[r2SCAN+rVV10 shifted to the HSE06 gap] SnMn2S6 (C2/m): calculated E_onset − Eg = 0.40 eV, threshold energy for direct absorption of 10 per micrometer = 1.69 eV, absorption coefficient at 589 nm from direct transitions = 35 per μm, ideal solar conversion efficiency of a 0.5 micron thick PV cell without phonon-assisted absorption = 22.2 %
[r2SCAN+U shifted to the HSE06 gap] Ca2TaVO6 (P-1): calculated E_onset − Eg = 1.84 eV, threshold energy for direct absorption of 10 per micrometer = 4.38 eV, absorption coefficient at 589 nm from direct transitions = 0.00 per μm, ideal solar conversion efficiency of a 0.5 micron thick PV cell without phonon-assisted absorption = 3.9 %